Simulation summary

We ran r²SCAN+rVV10 on Sb2SSeTe in R3m and found that its formation energy is -0.25 eV/atom.

We ran r²SCAN+rVV10 on Cd2SeTe in P3m1 (remark: doubtful: it includes the strain energy of another functional's geometry) and found that its formation energy is -0.59 eV/atom.

We ran PBE+U on GdAgMnO4 in P4/nmm and found that its formation energy is -2.14 eV/atom.

When Na2CuInP2 in P-4m2 is calculated with MS2, the formation energy is -0.29 eV/atom.

When Cd$_3$Zn$_2$S$_4$Se in R3m is calculated with revPBE+D3(BJ), the formation energy is -0.72 eV/atom.

We ran PET-OMat-S (machine-learned potential) on In6AsSb5 in P-4m2 and found that its formation energy is -0.13 eV/atom.

We ran PBE+U on the calcium manganese cobalt oxide CaMn$_3$Co$_4$O$_{12}$ in Im$\bar{3}$ and found that its formation energy is -1.74 eV/atom.

We ran PBE on Ta$_3$SbS$_{10}$ in Pm and found that its formation energy is -0.49 eV/atom.

We ran r2SCAN on the rhenium molybdenum oxide ReMoO$_6$ in P4/mmm and found that its formation energy is -1.89 eV/atom.

As measured, LaN (Fm-3m) has a formation enthalpy of -72 kcal/mol (298 K). When rock salt LaN is calculated with rSCAN (remark: doubtful: it includes the strain energy of another functional's geometry), the formation energy is -1.50 eV/atom.

When LuTiSO$_6$ in P312 is calculated with PBE, the formation energy is -2.19 eV/atom.

When SnGeO$_2$ in Pmn2$_1$ is calculated with rev-vdW-DF2, the formation energy is -1.31 eV/atom.

When the europium iron phosphide EuFe$_4$P$_2$ in P4$_2$/mnm is calculated with PBE+U, the formation energy is -0.46 eV/atom.

We ran MACE-MPA-0 (machine-learned potential) on the Fe-Pt-Co compound FePtCo$_6$ in P4/mmm and found that its formation energy is -0.01 eV/atom.

We ran rVV10 on the platinum silicide Pt$_2$Si$_3$ in P6$_3$/mmc (remark: doubtful: it includes the strain energy of another functional's geometry) and found that its formation energy is -0.39 eV/atom.

Experimentally, ZnSiO3 (phase not stated) has a formation enthalpy of -1263 kJ/mol (298 K). We ran r2SCAN on ZnSiO$_3$ in R32 (remark: doubtful: it includes the strain energy of another functional's geometry) and found that its formation energy is -2.29 eV/atom.

When the aluminum gallium nitride AlGaN$_2$ in R$\bar{3}$m is calculated with PBEsol, the formation energy is -0.74 eV/atom.

We ran PBE on RuRhAl2 in P4/mmm and found that its formation energy is -0.90 eV/atom.

When PdNiZn2 in P4/mmm is calculated with PET-OMat-S (machine-learned potential), the formation energy is -0.39 eV/atom.

When In$_8$PAs$_6$Sb in Pmm2 is calculated with PBEsol, the formation energy is -0.17 eV/atom.

When GeC in P63/mmc is calculated with PBE+D3(BJ), the formation energy is 0.85 eV/atom.

When the barium strontium niobium oxide BaSrNb$_2$O$_6$ in P4/mmm is calculated with PBE, the formation energy is -2.84 eV/atom.

When Cu$_3$GeO$_4$ in Cm is calculated with vdW-DF2 (remark: doubtful: it includes the strain energy of another functional's geometry), the formation energy is -0.67 eV/atom.

We ran LDA on Ni2SSe in P4mm (remark: doubtful: it includes the strain energy of another functional's geometry) and found that its formation energy is -0.32 eV/atom.